Crystal  Symmetry  Functional  Remark  Mixing energy relative to Sb₂AsS₂ and Sb₂AsTe₂ in the C2/m structure [meV atom⁻¹]
monoclinic Sb₄As₂TeS₃  Cm, monoclinic  HSE06+D3(BJ)  doubtful: it includes the strain energy of another functional's geometry  5.629